| crystal | space group | system | theory | remark | result |
|---|---|---|---|---|---|
| dissociative electron capture by gaseous SbO2(OH) to form the SbO2⁻ anion and neutral OH | - | - | B2GP-PLYP-D3(BJ)//ωB97X-D3(BJ) | not checked against measurements | thermodynamic threshold (T = 0 K) -0.73 eV |
| wurtzite AlN with As on 4.17% of the anion sites | - | stress-free, Al48N46As2 cell, single domain | LDA | not checked against measurements | 33 component of the piezoelectric stress tensor e 1.55 C m⁻²; 31 component of the piezoelectric stress tensor e -0.57 C m⁻²; 15 component of the piezoelectric stress tensor e -0.34 C m⁻²; piezoelectric modulus e31,f of a laterally clamped film -1.01 C m⁻² |
| CsCl-type LuIr | - | after r2SCAN structural relaxation | r2SCAN | - | ballistic conductance per unit area across the (001) plane 0.334 ×10¹⁵ S/m²; ballistic conductance per unit area across the (110) plane 0.385 ×10¹⁵ S/m²; ballistic conductance per unit area across the (111) plane 0.411 ×10¹⁵ S/m² |
| amorphous In-Ga oxide (In:Ga = 1:2) | - | O atom (bonded to 3 Ga; 3.01 Å from the defect) at an O vacancy holding two H (charge +2; as one H on metal and a hydroxyl; the missing O was bonded to 4 Ga; nearest metals Ga at 1.8 Å, Ga at 2.0 Å, Ga at 2.2 Å, Ga at 2.2 Å and Ga at 3.3 Å) | r2SCAN | not checked against measurements; a learned potential made the glass; without the cell's charged background, about 0.2 eV higher per unit of positive charge; with the core hole its sign may differ | initial-state chemical shift of the O 1s binding energy from its mean in the defect-free film -0.19 eV; change in the atom's initial-state O 1s binding energy on introducing the defect -0.02 eV |
| alpha-Al2O3 | - | complex formed by an oxygen monovacancy and a magnesium-for-aluminum substitution (V_O–Mg_Al), energetically preferred configuration in each charge state | DD-r2SCAN | not checked against measurements | V_rel (q = +1, EF = VBM) 5.4 Å3; relaxation volume ΔV_rel of the +1 charge state, Fermi energy at the conduction band edge 13.4 Å3; strain derivative of the defect formation energy, dE_f/dε, for biaxial tension in the (001) plane, q = +1, EF at the VBM -76 meV/%; minimum ∂E_form/∂ε over orientations, uniaxial tension along [100] with lateral relaxation, charge state +1, Fermi level at Ev -55 meV/%; upper limit over orientations of the formation energy vs. tensile strain slope, uniaxial stress along [100], charge +1, Fermi energy at the valence band edge 14 meV/% |
| Si2N2O | Cmc21 | B on Si's site, charge 0, spin 1/2, about C1 symmetry | r2SCAN on HSE06 geometries | - | spin population summed over all B atoms -0.02 electrons; spin population summed over all N atoms 0.91 electrons; spin population summed over all O atoms 0.11 electrons; spin population summed over all Si atoms 0.00 electrons |
| C_O point defect close to the interface of amorphous HfO2 on amorphous In2O3 | - | in the amorphous In2O3, 6.4 Å away from interface 1 | HISS | one site in one model; shallow levels aren't counted; includes a wider rearrangement of the stack | stable defect charge from VBM to CBM of amorphous In2O3 4 e |
| hexagonal MoP | P-6m2, No. 187 | freestanding 1.68-nm-thick (10-10)-oriented thin film, thickness: 12 atomic layers, surfaces: nonequivalent, top termination: P | PBEsol on rescaled r2SCAN geometries | not checked against measurements | E − E_bulk per atom at 0 K 0.256 eV per atom; surface excess energy based on nominal area at 0 K 2.43 J/m2 |
| the reaction C2* → 2 C* on Sc/Si-terminated ScSi(010) (axes c < a < b) | - | - | r2SCAN+rVV10//rev-vdW-DF2 | not checked against measurements | reaction energy for separately adsorbed reactants and products 1.40 eV |
| bare Mo(110) versus amorphous SiO2 with 4.1 OH per nm² | - | initial uptake of Mo(CO)6 after the inhibitor butanal (100 Pa; a layer with a one-molecule gap in each cell wherever it stays), precursor at 10 Pa | transition-state theory on r2SCAN+rVV10 (no better than guessing on published processes) | this method missed its lab check on sticking probabilities; first steps on ideal surfaces, not a film's selectivity; one patch of a glass that a learned potential made; the slab has a lower form; this approach missed its lab check on selectivity | decadic logarithm of the uptake rate ratio r(Mo(110))/r(SiO2) at 150 °C -12.4; decadic logarithm of the uptake rate ratio r(Mo(110))/r(SiO2) at 250 °C -10.7; decadic logarithm of the uptake rate ratio r(Mo(110))/r(SiO2) at 350 °C -9.4 |
| rearranged form of fluorinated rutile TiO2(110), with terminal F and bridging F, after replacing 5.2 O per nm² by 2 F each | - | cell area 1.15 nm² | RPBE//r2SCAN+rVV10 | a rebuilt layer, which a real surface needn't reach; sensitive to the slab's thickness | shift of the vacuum level from the unmodified surface, relative to the potential deep in the slab 0.40 eV |
| bare W(110) | - | reaction toluidine → C7H8N* + H* (by C-H scission; toluidine = p-toluidine), 1.13 nm² cell, gas at 10 Pa | transition-state theory on rev-vdW-DF2//r2SCAN+rVV10 | this method missed its lab check on sticking probabilities | kB T² d ln k/dT for the reaction from the adsorbed state at 250 °C 0.51 eV; log10 k_fwd (k_fwd in s⁻¹, adsorbed reactant) at 250 °C 7.8; log10(k_−1/s⁻¹) for the reverse step at 250 °C 1.5; lg of the reactive collision probability at the surface at 250 °C 0.0 |
| amorphous indium gallium zinc oxide with an atomic ratio of In:Ga:Zn = 2:2:1 | - | Zn atom (with a share of the trapped electrons; neighbours O at 2.03, 2.10 and 2.18 Å; nearest metal Ga at 2.50 Å; 4.5 Å from the defect) at interstitial H (charge -1; as a hydroxyl; nearest metals Zn at 2.5 Å, In at 2.7 Å, In at 2.8 Å, Ga at 2.9 Å and Zn at 2.9 Å) | HSE06 ΔSCF on r2SCAN geometries | not checked against measurements; a learned potential made the glass; it may ionize in a larger cell; metals trap two of the electrons, and in HSE06 such forms are almost never as stable as charge +1; includes a lasting rearrangement of the glass; without the cell's charged background, about 0.2 eV higher per unit of positive charge | Zn 2p chemical shift in binding energy, referenced to the average of all Zn sites in the defect-free film -0.27 eV |
| Lu/Ta co-substituted Pca2₁ Hf0.5Zr0.5O2 (Lu on 12.5% of cation sites, Ta on 12.5% of cation sites) | - | zero stress, single Hf12Zr12Lu4Ta4O64 SQS, homogeneous polarization switching via the tetragonal phase | r2SCAN+rVV10 | - | average anion displacement relative to the cations 0.572 Å; anion effective charge Z_eff averaged over its displacement -1.96 e |
| H-substituted beta-Ga2O3 (C2/m, O-site fraction 1.67%, dopant concentration 9.5×10²⁰ cm⁻³) | - | dopants: neutral and periodic, site neighbors: 3 Ga (1 tetrahedral), lattice: undoped r2SCAN, site symmetry: m, SOC: off | TASK on r2SCAN geometries | the same calculation in HSE06 missed its lab check; another form is close in energy, and other methods may prefer it | electron optical effective mass along a from the rigid bands of the pristine host at equal carrier density 0.456 m0; conductivity effective mass along b for the undoped host with rigid bands filled to the same electron concentration 0.433 m0; rigid-band electron optical mass normal to the (001) plane of the dopant-free host at the same carrier concentration 0.427 m0 |
| an isolated pair of neutral Cr and Se atoms | - | lowest electronic state found, head-on collision, by centre-of-mass energy | scalar-relativistic ωB97M-V | not checked against measurements | classical turning point at 1000 eV 0.547 Å; classical turning point at 3000 eV 0.3842 Å |
| otherwise clean Si(001)-2×1 | - | reaction C(CH3)3* → H* + CH2C(CH3)2(g) (β-hydride elimination; the group's β H atom goes to a surface Si atom that is two bonds from its site) at the two atoms of one dimer (Si-C(CH3)3 and Si-H), 2.36 nm² cell | RPBE//r2SCAN+rVV10 | not checked against measurements; a state with two lone dangling bonds may have a lower, spin-polarized form | forward reaction barrier, Ea,fwd 1.89 eV; backward barrier from the adsorbed products 1.11 eV; energetic span δE, max(Ej − Ei) with state j after state i, desorption included 1.89 eV |
| wurtzite GaN | P63mc | Mn on Ga's site next to a vacancy of Ga, net spin 5 μB at charge 0 and 4 μB at charge -1 | HISS | the spin is unsure | configuration coordinate displacement ΔQ for the 0/-1 transition 1.83 amu^½ Å; max. atomic displacement, 0/-1 0.12 Å |
| fluorinated m-HfO2(-111), F areal density 18.3 × 10¹⁴ cm⁻² | - | reaction Hf* + 4 F* + Hacnac(g) → Hf vacancy + HfF3(acnac)(g) + HF(g) (acnac = 4-iminopent-2-en-2-olate) at a top Hf atom (originally bonded to already come out onto the surface, 6.3 Å from its site, and has 6 F), for a reconstructed variant of the surface, lateral cell area 1.31 nm² | rev-vdW-DF2//r2SCAN+rVV10 | r2SCAN+rVV10 missed its lab check on which materials etch; the surface has many rebuilt forms, and lower ones may exist; the surface is metastable, as it has a lower form | ΔE_overall per atom removed 2.10 eV |
| hexagonal Ti | P63/mmc, No. 194 | interstitial copper (Cu_i) diffusion | optB86b-vdW on r2SCAN geometries | not checked against measurements | formation energy of the highest transition state for Cu migration, referenced to bulk Cu 2.17 eV |
| aqueous-phase reaction of H2O with GeH(OH)2-GeH3 (Ge cluster model) that breaks the Ge-Ge bond | - | microsolvated by 3 additional waters, in pure water, direct adduct-free channel | ωB97M-V/SMD//B3LYP-D4 | this method missed its lab check | G_rel of the reactant complex (RC) at 25 °C, with the infinitely separated reactants set to zero 13.1 kJ mol⁻¹; ΔG(TS1) vs. separated reactants (Ge-O forms, Ge-Ge breaks, H transfer, 25 °C) 145.3 kJ mol⁻¹; relative free energy of the post-cleavage intermediate carrying a new group on its center (25 °C, sum of isolated reactants set to zero) 134.9 kJ mol⁻¹; ΔG(TS2, 2 H transfers) vs. separated reactants at 25 °C 147.6 kJ mol⁻¹; ΔG of the product complex vs. separated reactants (25 °C) 7.4 kJ mol⁻¹ |
| Ag substituting for Ni at the Σ5 (310)[001] symmetric tilt grain boundary in CsCl-type NiAl | - | 1.29 solute atoms per nm² | r2SCAN + Landauer transport | this method missed its lab check on pure metals' clean boundaries; may not be converged | impurity-induced excess boundary resistance (resistance × area) 0.042 fΩ m²; specific resistance 0.616 fΩ m²; electron reflection coefficient R (mean) 38.2 %; ballistic Landauer conductance per unit area 0.6190 ×10¹⁵ S/m² |
| elementary step COOH* → CO* + OH* on Al-terminated γ-phase TiAl(110) | - | - | optB88-vdW//rev-vdW-DF2 | not checked against measurements | reaction energy for separately adsorbed reactants and products -1.43 eV |
| CH3Cl/NiSi(111) with mixed Ni/Si termination | - | - | rev-vdW-DF2 | this method missed its lab check | surface binding energy of the adsorbate, Eb (negative if bound) -0.39 eV; formation energy w.r.t. CH4(g) + HCl(g) + H2(g) 0.45 eV |
| substitutional Cl at the O site in a-InGaZnO with In:Ga:Zn = 1:1:4 | - | charge -1, as a chloride ion, with two electrons trapped near it, with Cl bonded to Ga at 2.49 Å, Zn at 2.51 Å, Zn at 2.62 Å, In at 2.78 Å | r2SCAN | a learned potential made the glass; in a larger cell the conduction band may take its electrons | highest local vibrational mode frequency of the defect (harmonic, frozen host) 216 cm-1; q_Bader of that Cl -0.69 e |
| B-substituted wurtzite Al0.75Sc0.25N (8.33% cation-site substitution) | - | film orientation (0001), 0% biaxial strain, single quasi-random Al32Sc12B4N48 supercell, lowest unconstrained path located for switching 48 formula units | HSE06 on r2SCAN+rVV10 geometries | not checked against measurements | ferroelectric switching barrier 54.0 meV per formula unit |
| pristine Ru(0001) | - | Ru atom (bonded to 7 C, and to 3 Ru of the surface) of intact adsorbed tricarbonyl(2,3-dimethylbutadiene)ruthenium, surface coverage 0.99 nm⁻² | RPBE ΔSCF on r2SCAN+rVV10 geometries | not checked against measurements; at best metastable, as a reacted form is lower; less sure for a transition metal in a compound | core-level Ru 3d5/2 binding-energy shift (relative to Ru bonded to 7 C in gaseous Ru(dmbd)(CO)3, after adding the adsorbate-free surface's work function) -1.75 eV |
| gas-phase reaction SbF → Sb + F | - | - | CCSD(T)//PBE0-D3(BJ) | - | bond dissociation energy at 298 K (as an enthalpy) 388.5 kJ mol⁻¹ |
| (10-14) CoCl2 surface | - | reaction Co* + 2 Cl* → Co vacancy + CoCl2(g) at a top Co atom (originally bonded to 5 Cl), cell area 1.49 nm² | ωB97M-V//r2SCAN+rVV10 | not checked against measurements | energy cost of releasing the etch product from the surface into the gas phase 3.11 eV |
| OH on the Al-terminated (110) surface of Al3Ta | - | - | rev-vdW-DF2 | this method missed its lab check | formation energy relative to H2O(g) and H2(g) -1.46 eV |
| MnP-type NiSi(010) / one sheet of h-BN / MnP-type NiSi(010) junction | - | from the bottom layer upward, supercells of 3:16:3 surface cells, maximum applied strain 2%, layer-to-layer rotations of 10° then 10° in the close-packed rows, zigzag rows for the sheet | r2SCAN+rVV10 | an idealized interface; a layer is distorted or partly rebuilt; a lower structure may exist | interlayer spacing (between the h-BN and the upper NiSi) 3.31 Å; shortest B-Si distance (between the h-BN and the upper NiSi) 3.17 Å; shortest B-Ni distance (between the h-BN and the upper NiSi) 2.71 Å; shortest N-Si distance (between the h-BN and the upper NiSi) 2.95 Å; shortest N-Ni distance (between the h-BN and the upper NiSi) 2.15 Å |
| P-4m2 phase of Si3Ge in which nitrogen substitutes for 12.5% of the germanium atoms (1.5×10²¹ dopants per cm³) | - | ordered alloy, periodic array of neutral dopants, at the undoped r2SCAN lattice, site symmetry m, no spin-orbit coupling | HSE06 on r2SCAN geometries | not checked against measurements; another form is close in energy, and other methods may prefer it; the conduction band edge is ill-defined | shift on doping of the fourth-lowest level into which the conduction band edge splits (majority spin) 0.790 eV; spectral weight of the fourth-lowest level into which the conduction band edge splits (majority spin) 19 % |